Computed values

1. V-Fe-Pt-Ni compound V₂Fe₂PtNi₃ (space group I4mm): DFT-r2SCAN (remark: without LO-TO splitting) highest Γ-point phonon frequency 307 cm^-1